DFT results

## Rb4CuSb2Cl12 in C2/m
r2SCAN+U+rVV10 results
volume per atom: 27.9 Å³ per atom